{"compound": "amorphous indium gallium zinc oxide with an atomic ratio of In:Ga:Zn = 4:1:1", "system": "O atom (bonded to 4 In; 3.47 Å from the defect) at interstitial H (charge +1; as a hydroxyl; nearest metals In at 2.4 Å, In at 2.8 Å, In at 2.8 Å, In at 2.9 Å and Ga at 3.0 Å)", "method": "r2SCAN", "remark": "not checked against measurements; a learned potential made the glass; without the cell's charged background, about 0.2 eV higher per unit of positive charge; with the core hole its sign may differ", "initial-state O 1s binding-energy shift (relative to its element's mean in the defect-free film) [eV]": 0.25, "initial-state O 1s binding-energy shift (relative to the same atom without the defect) [eV]": 0.24}
{"compound": "amorphous In-Zn oxide (In:Zn = 1:3)", "system": "Zn atom (bonded to 5 O at 1.96 to 2.39 Å), defect-free, quenched sample 2", "method": "HSE06 on r2SCAN geometries", "remark": "such values missed their lab check; a learned potential made the glass", "quadrupole coupling C_Q of ⁶⁷Zn [MHz]": 21.2}
{"compound": "bare NiAl(110) surface", "system": "surface Al atom (bonded to 6 Ni and 4 Al, and to F of the adsorbate; 0.1 Å above the adsorbate-free surface's top heavy atom) beside intact adsorbed SiMe3F, 1.08 nm⁻² coverage", "method": "PBEsol ΔSCF on r2SCAN+rVV10 geometries", "remark": "its lab check passed, but had no case like this; its calibration, in a metal, may not carry over", "core-level Al 2p3/2 binding energy (from the Fermi level, calibrated to one measured line) [eV]": 72.88}
{"compound": "low-density a-InGaZnO4 (ρ = 5.53 g/cm³)", "system": "nearest metal to an H on metal at an O vacancy holding one H (charge +1)", "method": "HSE06 ΔSCF on r2SCAN geometries", "remark": "not checked against measurements; a learned potential made the glass; without the cell's charged background, about 0.2 eV higher per unit of positive charge; some sites include a lasting rearrangement of the glass", "core-level Zn 2p binding-energy shift (relative to its element's mean in the defect-free film, lowest of 4 sites where that is Zn) [eV]": 0.41, "core-level Zn 2p binding-energy shift (relative to its element's mean in the defect-free film, highest of 4 sites where that is Zn) [eV]": 0.83}
{"compound": "GaF2⁻ formation by electron attachment to gas-phase GaF2I with loss of a neutral iodine atom", "method": "ωB97M-V//ωB97X-D3(BJ)", "remark": "not checked against measurements", "thermochemical threshold energy at 0 K [eV]": -0.10}
{"compound": "the reaction Ru(acac)2* → Ru(CH3C(O)CC(CH3)O)(acac)* + H* on Ru/Si-terminated CsCl-type RuSi(110)", "system": "acac: acetylacetonate", "method": "harmonic transition-state theory on optB88-vdW//rev-vdW-DF2", "remark": "the same calculation in rev-vdW-DF2 missed its lab check on barriers", "log10 of the forward rate constant in s⁻¹ (200 °C)": -9.0, "log10 of the forward rate constant in s⁻¹ (300 °C)": -5.2, "log10 of the forward rate constant in s⁻¹ (400 °C)": -2.5, "log10 of the backward rate constant in s⁻¹ (300 °C, per site at unit coverages)": -3.2}
{"compound": "bare Mo(110)", "system": "reaction [C2H5O]* + Ru(EtCp)2 → EtCp* + [C2H5O]Ru(EtCp) (Ru(EtCp)2 = bis(ethylcyclopentadienyl)ruthenium) at a full inhibitor layer of ethanol (bound by EtOH → C2H5O* + ½ H2; 5.9 per nm²), less one molecule per cell,, 1.54 nm² cell, gas at 10 Pa", "method": "transition-state theory on rev-vdW-DF2//r2SCAN+rVV10", "remark": "not checked against measurements; a lower path may exist; from a constrained structure, not a true saddle; the final products' energy is unknown; the reference layer relaxed to a lower form; with estimated vibrations", "log10 of the net rate per site in s⁻¹, ignoring competing reactions (150 °C)": -45.8, "log10 of the net rate per site in s⁻¹, ignoring competing reactions (250 °C)": -37.4, "log10 of the net rate per site in s⁻¹, ignoring competing reactions (350 °C)": -31.6}
{"compound": "interstitial H in amorphous In-Ga-Zn-O with an In:Ga:Zn atomic ratio of 1:2:1", "system": "q = 0, H–Zn = 1.94 Å, nearest O at 2.18 Å from H", "method": "r2SCAN", "remark": "a learned potential made the glass", "Bader charge of H [e]": -0.06}